Within DFT-PBEsol, AuGaTe2 (I-42d) is found to have a formation enthalpy of -0.18 eV atom⁻¹.